Calculated properties

r²SCAN+rVV10 predicts that a surface Si atom (bonded to 3 N, and to C of the adsorbate; 0.2 Å below the adsorbate-free surface's top heavy atom; one of 2 alike) beside reacted AlMe2(OiPr) (split into Al (on N), 2 × CH3 (on Si) and C3H7O (on Si)) on β-Si3N4 (0001) surface without adsorbates (coverage 0.67 per nm²) (remark: the surface is metastable, as it has a lower form; other products may be lower) has a shortest Si–N bond length of 1.72 angstrom, a maximum Si–N bond length of 1.79 angstrom and a bond length between surface Si and adsorbate C of 1.87 angstrom.